First-principles data

With hybrid DFT (HSE06), we obtain for CoV (space group Pm-3m) a magnetic moment of 1.0 μB/atom.

Calculations on Co4Ga3Ge (space group R3) with DFT (LDA) yield a magnetic moment of 0.0 μB/atom.

With SCAN, we obtain for FeIn3Rh2 (space group P4/mmm) (remark: not the ground state) a magnetic moment of 0.4 μB/atom.

With DFT (r2SCAN), we obtain for Co2NiPd (space group P4/nmm) a magnetic moment of 1.2 μB/atom.

Calculations on Ti3Mg5 (space group Pmmm) with DFT (r2SCAN) yield a magnetic moment of 0.4 μB/atom.

Calculations on Te6TiVZr (space group Cm) (under biaxial strain of +1.6% in the (001) plane) with hybrid DFT (HSE06) yield a magnetic moment of 0.2 μB/atom.

With DFT (r2SCAN), we obtain for AuCeOS (space group Cmme) (applied [010]–[001] shear of +5.4%) a magnetic moment of 0.2 μB/atom.

With hybrid DFT (HSE06), we obtain for lithium iron(III) oxide (space group I41/amd) (90° spin-spiral state) a magnetic moment of 0.0 μB/atom.

With DFT (r2SCAN), we obtain for FeCo2B4 (space group Immm) a magnetic moment of 0.4 μB/atom.

With HSE03, we obtain for Pu3Sn (space group P4mm) (under biaxial strain of +1.5% in the (100) plane) a magnetic moment of 0.0 μB/atom.

Calculations on FeMnNi3Pd3 (space group C2/m) with DFT (r2SCAN) yield a magnetic moment of 1.3 μB/atom.

Calculations on MgMnO3 (space group Cmcm) with DFT (r2SCAN) (remark: not the ground state) yield a magnetic moment of 0.6 μB/atom.

With DFT (LDA), we obtain for ordered VPtSe2.5Te1.5 (space group P3m1) (ferromagnetic) a magnetic moment of 0.2 μB/atom.

With LDA+SOC, we obtain for CrIr6Ta (space group P4/mmm) a magnetic moment of 0.1 μB/atom.

With hybrid DFT (HSE06), we obtain for PdCo2PtGe2 (space group Amm2) (at 4.5 GPa) a magnetic moment of 0.0 μB/atom.

Calculations on SrCuTeO6 (space group P-31m) with BEEF-vdW yield a magnetic moment of 0.1 μB/atom.